Simulation summary

With rev-vdW-DF2//r2SCAN+rVV10, we obtain for the reaction O-H* + HfCp2Cl2 → O-Hf(C5H5)2Cl* + HCl (HfCp2Cl2 = dichlorobis(cyclopentadienyl)hafnium) on β-Si3N4(0001) with 6.0 OH and 6.0 NH per nm² (1.50 nm² cell) (remark: r2SCAN+rVV10 missed its lab check on barriers; the saddle may be that of another motion; the slab has a lower form) an activation barrier from the adsorbed state of 0.87 eV and an energy of the transition state with respect to the separated reactants of 0.22 eV.